Crystal & Symmetry & Case & Theory & Remark & Result \\
\hline
hydroxylated monoclinic ZrO2(-111), with 4.5 bridging OH per nm² & - & N atom (in C6H4N3; bonded to N and C, and to Zr of the surface) of reacted benzotriazole (split into C6H4N3 (on Zr) and H (on O)), coverage 0.75 per nm² & PBEsol ΔSCF on r2SCAN+rVV10 geometries & its lab check passed, but had no case like this; other products may be lower & core-level N 1s binding energy (from the vacuum level of the adsorbate-free surface, calibrated to one measured line) 404.23 eV \\
amorphous ternary oxide containing gallium and zinc in a mole ratio of 1 to 1 & - & Zn atom (bonded to 4 O at 1.90 to 2.08 Å), defect-free, melt-quenched sample 2 & r²SCAN & such values missed their lab check; a learned potential made the glass; the sign means little, as η is near 1 & quadrupole coupling C_Q of ⁶⁷Zn -23.9 MHz; field-gradient asymmetry η 0.93 \\
oxidation by aqueous peracetic acid (PAA) of the Ge–Ge bond in germanium modeled as a GeH$_{2}$F–GeH$_{3}$ cluster & - & 3 additional explicit water molecules, 1 M etchant, stepwise oxidation & LC-ωPBE-D3(BJ)/SMD//B3LYP-D4 & this method missed its lab check; ωB97M-V's barriers for Ge and SiGe are far above those from measured etch rates & Gibbs energy barrier at 25 °C (largest rise from the reactants or any minimum reached first) 147.5 kJ/mol; log10 of the Eyring rate per bond in s⁻¹ (25 °C, 1 mol/L of etchant) -13.0 \\
monoclinic HfO2 & P21/c & As on O's site, on the O site with 3 Hf neighbours at a mean 2.08 Å, net spin 0 μB at charge +5 and 1 μB at charge +4, in a metastable form at charge +4 & r²SCAN & it has rearranged away from the named sites; one charge is never the lowest (negative U); such values missed their lab check & relaxation energy (charge +5, from the geometry of charge +4) 2.11 eV; Huang Rhys factor (charge +5, from the geometry of charge +4) 51; effective phonon energy (charge +5, along the +5/+4 configuration coordinate) 38 meV; relaxation energy (charge +4, from the geometry of charge +5) 1.17 eV; Huang Rhys factor (charge +4, from the geometry of charge +5) 52; effective phonon energy (charge +4, along the +5/+4 configuration coordinate) 18 meV \\
HfI$_{4}$ on an otherwise clean Mo(110) surface & - & adsorbed without dissociation, 0.89/nm² & r2SCAN+rVV10 & partly dissociated, with a bond stretched by over 18% & net Bader charge on the adsorbate -0.82 e; work function change on adsorption -0.91 eV \\
InGaZnO$_{4}$ in the amorphous state & - & Ga atom (bonded to 4 O; 3.79 Å from the defect) at an O vacancy holding one H (charge -1; as H on metal; the missing O was bonded to 3 In and 1 Zn; nearest metals Zn at 1.5 Å, Zn at 1.7 Å, Zn at 1.8 Å, Zn at 2.4 Å and Zn at 3.2 Å) & LAK on r2SCAN geometries & such values missed their lab check; a learned potential made the glass; metals trap two of the electrons, and in HSE06 such forms are almost never as stable as charge +1; includes a lasting rearrangement of the glass & quadrupole coupling C_Q of ⁷¹Ga 10.7 MHz \\
interstitial H in amorphous In-Ga-Zn oxide (In:Ga:Zn = 4:1:1) & - & 174-atom sample no. 1 & DD-PBE0 & a learned potential made the glass; the activation energy is too high, to judge by measurements & long-range migration barrier from the deepest site (charge +1) 1.69 eV \\
aluminum nitride (AlN) & - & aluminum vacancy paired with a carbon dopant on a nitrogen site, charge -1, spin 1/2, about Cs symmetry, nucleus: N with 3 Al at 1.80 to 1.83 Å, 3.44 Å from the atom with the most spin, mean of 2 alike & HSE06 & this charge is never the stable one & net p spin on the atom (in its PAW sphere) 0.044 electrons \\